r2SCAN meta-GGA gives the (0001) facet of Cu6Pt9Co31Ge2 (No. 156) (slab: large) a r2SCAN-calculated carbon adsorption energy ΔE_C of 4.49 eV, a CH3 adsorption energy using the regularized-restored SCAN (r²SCAN) functional of 0.74 eV and a r2SCAN adsorption energy of C relative to that of CH3 of 3.75 eV.